Calculated properties

1. Sn3SSe5, 2D sheet, +2% biaxial strain in its plane: HSE03 computed band gap 1.40 eV
2. WMoO6, 2D sheet, +2.4% biaxial strain in its plane: HSE03 computed band gap 0.78 eV
3. Ba2PbSnO6 (P4/mmm), +0.5% biaxial strain in the (001) plane: PBEsol computed band gap 0.00 eV
4. K3MoF6 (#225): HSE06@PBE computed band gap 3.06 eV
5. cristobalite-type AlPO4 (#82): HSE06@PBE computed band gap 7.46 eV; vs lab value: AlPO4 (phase not stated): optical gap = 8.1 eV
6. In4Ga3PAs6 (#160), -1.5% uniaxial strain along [0001]: PBEsol (remark: doubtful: so small a gap may close between the k-points) computed band gap 0.03 eV
7. Bi4AsO4I (C2/m), -0.75% uniaxial strain along [001]: r2SCANh computed band gap 0.95 eV
8. W4S3Se5 (P3m1), +2% biaxial strain in the (0001) plane, other dimensions held: HSE06@PBE computed band gap 1.11 eV